compound, symmetry, method, heat of formation [eV atom⁻¹]
Ag2GeTe3, "Cmc21, No. 36", r2SCAN+rVV10, 0.0
K2BiCu3F12, "C2/m, No. 12", r2SCAN+U, -2.3
cubic CuRh2O4, -, r2SCAN+U, -0.9
Bi2FeTiO6, "Pm, No. 6", r2SCAN+U, -2.0
TlMnPaSe4, "P21/m, No. 11", r2SCAN+rVV10, -1.1
PbCl3F4, "P-1, No. 2", r2SCAN+rVV10, -1.3
TcCl4F, "P-1, No. 2", r2SCAN+rVV10, -1.2
Ba3Sr4In, P4/mmm, DFT-r2SCAN, -0.2
Rb2Pu(BO3)2, R-3m, DFT-r2SCAN, -2.7
ZnBeTe2, "Pna21, No. 33", r2SCAN+rVV10, -0.5
C7H13N3, "P-1, No. 2", r2SCAN+rVV10, -0.1
Dy2Al3Ge4, Cmce, DFT-r2SCAN, -0.5